Calculated properties

[DFT-r2SCAN] DyAl3, (111) film, approximately 7 Å thick, with Sc on the outermost Dy sites: work function = 4.22 eV